gaseous GeCl2(CO)⁻ (doublet, in loosely held pieces, anion of: carbonyldichlorogermanium) was studied in ωB97X-D3(BJ), where its shortest Ge–Cl distance equals 2.316 angstrom and its internuclear separation R(Ge–C) equals 3.949 angstrom.